DFT results

compound	symmetry	theory	result
Na4PrPu3S8	No. 166	r2SCAN	formation energy from the elements -1.97 eV/atom
C8H2ClIN2S2Se2	No. 7	r2SCAN+rVV10	n-type DOS effective mass 7.1 m_e; conduction band effective density of states N_c at 300 K 4.7e+20 cm⁻³; gap to the next-higher conduction band 0.00 eV; effective hole mass 4.6 m_e; density-of-states mass m_d* for holes 4.6 m_e; valence-band effective DOS at 300 K 2.5e+20 cm⁻³
Cs2PdI3Br	No. 38	r2SCAN+rVV10	Br NQCC (absolute value) 248 MHz; Br NQR frequency ν_NQR (highest line) 125 MHz
InTaF6	No. 1	r2SCAN	calculated VBM–CBM gap 4.08 eV
Ba2CuSnS5	No. 36	r2SCAN+rVV10	average Bader charge of Ba 1.48 e; average Bader charge of Cu 0.62 e; average Bader charge of Sn 1.65 e; average Bader charge of S -1.05 e
Na4RhPu3S8	R-3m	r2SCAN	in-plane (ab) hole effective mass 41 m_e
C12H23BrO3	No. 2	HSE06	calculated smallest valence-to-conduction band separation at the same k-point 5.70 eV; calculated electronic band gap E_g with SOC included 5.70 eV
La4CuZn3	No. 123	r2SCAN	La 5d PDOS at E_F (states/eV/La atom) 1.44; La 4f PDOS at E_F (states/eV/La atom) 0.13; Cu 3d PDOS at E_F (states/eV/Cu atom) 0.17; Zn 3d PDOS at E_F (states/eV/Zn atom) 0.020